Calculations on fluorite-type BaCl$_2$ with TPSS yield a calculated E$_{gap}$ of 6.1 eV.
With r²SCAN+SOC, we obtain for SrPt$_2$ZnCd [I$\bar{4}$m2] a cell volume per atom of 21 Å³ per atom.
Calculations on ordered CsLi$_2$As$_{0.5}$Sb$_{0.5}$ [Pmm2] with MACE-MPA-0 (machine-learned potential) yield a cell volume per atom of 30 Å³ per atom.
With PET-OMat-S (machine-learned potential), we obtain for VRuSi [I4mm] an elastic stiffness constant C$_{44}$ of 88.83 GPa, a VRH Poisson's ratio of 0.322, a polycrystalline longitudinal sound velocity of 6.477 km/s, a v$_t$ (polycrystal) of 3.316 km/s and a Debye temperature from elastic constants of 471.2 K.
Calculations on ordered Hf$_{0.5}$Ti$_{0.5}$PdW [Imm2] (+2.25% [010] uniaxial strain) with hybrid DFT (HSE06) yield a wavenumber of the lowest-lying optical phonon at the Brillouin zone centre (negative if imaginary) of -37.25 cm-1.
With DFT (r2SCAN), we obtain for PbMg$_5$Se$_6$ [C2/m] a cell volume per atom of 22 Å³ per atom.
With rVV10, we obtain for ordered GeSe$_{0.5}$Te$_{0.5}$ [R3m] (+3% [1$\bar{1}$00] uniaxial strain) a total energy per atom referenced to zero strain of 3.527 meV/atom and a uniaxial stress (+ tensile, − compressive) of 1.305 GPa.
With TASK, we obtain for GeZr$_2$O$_6$ [Cm] a calculated E$_{gap}$ of 3.9 eV.
With DFT (r2SCAN), we obtain for B$_5$N$_4$As [Imm2] (remark: without LO-TO splitting) a highest phonon wavenumber at q = 0 (without LO–TO splitting) of 1121 cm-1.
Calculations on CaPbF6 [R-3] with PBEsol+D3 (remark: doubtful: it relaxed to a cell whose proportions differ from the given one's by over 8%) yield a wavenumber of the lowest-lying optical phonon at the Brillouin zone centre (negative if imaginary) of 83.65 cm-1.
With hybrid DFT (HSE06), we obtain for ordered Ga$_{0.75}$Al$_{0.25}$As$_{0.75}$Sb$_{0.25}$ [Amm2] a B$_0$ of 67 GPa.
Calculations on FrCs$_3$Br$_4$ [Cmmm] (under biaxial strain of -0.75% in the (010) plane) with DFT (PBEsol) yield a total energy per atom referenced to zero strain of 0.562 meV/atom and a mean in-plane stress σ$_∥$ (positive = tensile) of -0.260 GPa.